First-principles data

amorphous Ta-Te-O (cation ratio Ta:Te = 91:9)
functional: r²SCAN+rVV10
remark: a learned potential made the glass
density ρ: 7.149 g/cc
Young's modulus: 82.5 GPa
average number of nearest neighbors per cation: 5.41
average bond distance: 1.951 Å
formation energy per atom (E_form): -2.87 eV per atom

amorphous Si₂₇B₉.₅Al₃.₂O₃₅N₂₅.₃
functional: r²SCAN+rVV10
remark: a learned potential made the glass
density ρ: 2.528 g/cc
Young's modulus: 124 GPa
average number of nearest neighbors per cation: 3.74
average bond distance: 1.643 Å
formation energy per atom (E_form): -2.02 eV per atom

amorphous Ga37Sn30Si22Ge11 oxide
functional: r²SCAN+rVV10
remark: a learned potential made the glass
density ρ: 4.690 g/cc
Young's modulus: 85.4 GPa
average number of nearest neighbors per cation: 4.73
average bond distance: 1.882 Å
formation energy per atom (E_form): -2.06 eV per atom

amorphous indium gallium magnesium oxide (In₀.₆₁Ga₀.₂₁Mg₀.₁₈O₁.₄₁)
functional: r²SCAN+rVV10
remark: a learned potential made the glass
density ρ: 5.981 g/cc
Young's modulus: 106 GPa
average number of nearest neighbors per cation: 5.18
average bond distance: 2.086 Å
formation energy per atom (E_form): -1.98 eV per atom